First-principles data

Calculations on the (100) surface of Hf-Re-Os-Au compound Hf12Re5Os4Au5 (Cmmm) with r2SCAN yield an adsorption energy of intact H2O (r²SCAN) of -0.26 eV.
Calculations on the (010) surface of Ba3O10RuSn2Sr (Cmmm) with r2SCAN yield an adsorption energy of intact H2O (r²SCAN) of -1.03 eV.
With r2SCAN, we obtain for the (0001) surface of Pb4Zr9N6 (lead zirconium nitride) (R-3m) an adsorption energy of intact H2O (r²SCAN) of -0.10 eV.
Calculations on the (001) surface of Mo5OsGaSi (molybdenum osmium gallium silicide) (P4mm) with r2SCAN yield an adsorption energy of intact H2O (r²SCAN) of -0.84 eV.
With r2SCAN, we obtain for the (001) surface of PRu2S3 (P21) an adsorption energy of intact H2O (r²SCAN) of -0.78 eV.
With r2SCAN, we obtain for the (001) surface of Ta7Nb2Au4C6 (P2/m) an adsorption energy of intact H2O (r²SCAN) of -0.29 eV.
With r2SCAN, we obtain for the (001) surface of Ni-Be compound Ni3Be2 (I4/mmm) an adsorption energy of intact H2O (r²SCAN) of -0.61 eV.
Calculations on the (111) surface of Mg2Ni21B6 (magnesium nickel boride) (Fm-3m) with r2SCAN yield an adsorption energy of intact H2O (r²SCAN) of -1.00 eV.
With r2SCAN, we obtain for the (001) surface of Ta-Co-Ga compound TaCo4Ga3 (Pmmn) an adsorption energy of intact H2O (r²SCAN) of -0.37 eV.
With r2SCAN, we obtain for the (001) surface of Au9Ti24N16 (Cm) an adsorption energy of intact H2O (r²SCAN) of -0.94 eV.
Calculations on the (0001) surface of Hf8In4N5 (hafnium indium nitride) (P-6m2) with r2SCAN yield an adsorption energy of intact H2O (r²SCAN) of -0.33 eV.
With r2SCAN, we obtain for the (110) surface of W3Mo (Fm-3m) an adsorption energy of intact H2O (r²SCAN) of -0.70 eV.
Calculations on the (0001) surface of Co-Ru-Au compound CoRuAu (P3m1) with r2SCAN yield an adsorption energy of intact H2O (r²SCAN) of -0.23 eV.
Calculations on the (001) surface of Hf-Ti-Os-Pd compound Hf2TiOs2Pd2 (I4/mmm) with r2SCAN yield an adsorption energy of intact H2O (r²SCAN) of -0.41 eV.
With r2SCAN, we obtain for the (001) surface of KAlSi (potassium aluminum silicide) (P4/nmm) an adsorption energy of intact H2O (r²SCAN) of -0.63 eV.
With r2SCAN, we obtain for the (010) surface of Pd-Tl compound Pd13Tl3 (Amm2) an adsorption energy of intact H2O (r²SCAN) of -0.48 eV.
Calculations on the (010) surface of Co2Ni9 (Cmcm) with r2SCAN yield an adsorption energy of intact H2O (r²SCAN) of -0.48 eV.
With r2SCAN, we obtain for the (0001) surface of Ti3Au2C2 (titanium gold carbide) (P63mc) an adsorption energy of intact H2O (r²SCAN) of -0.25 eV.
With r2SCAN, we obtain for the (100) surface of BiInO6Sn4Zn6 (Pm) an adsorption energy of intact H2O (r²SCAN) of -1.17 eV.
With r2SCAN, we obtain for the (10-10) surface of Zr5Al3C (P63/mcm) an adsorption energy of intact H2O (r²SCAN) of -0.94 eV.
Calculations on the (001) surface of C2Hf6N5 (C2/m) with r2SCAN yield an adsorption energy of intact H2O (r²SCAN) of -0.33 eV.
Calculations on the (100) surface of Fe5Co9NiSi5 (iron cobalt nickel silicide) (P21) with r2SCAN yield an adsorption energy of intact H2O (r²SCAN) of -0.58 eV.
With r2SCAN, we obtain for the (001) surface of Bi24Pb3S3Se5Te20Th (Cm) an adsorption energy of intact H2O (r²SCAN) of -0.71 eV.
With r2SCAN, we obtain for the (001) surface of Rh-Zn-Al compound Rh6ZnAl5 (Immm) an adsorption energy of intact H2O (r²SCAN) of -0.39 eV.
With r2SCAN, we obtain for the (0001) surface of Hf2PbN (hafnium lead nitride) (P63/mmc) an adsorption energy of intact H2O (r²SCAN) of -0.85 eV.
Calculations on the (102) surface of Cu3Ga4Se8 (copper gallium selenide) (P-4) with r2SCAN yield an adsorption energy of intact H2O (r²SCAN) of -1.00 eV.
With r2SCAN, we obtain for the (0001) surface of Hf12Ga4Sn5B12 (hafnium gallium tin boride) (P321) an adsorption energy of intact H2O (r²SCAN) of -0.65 eV.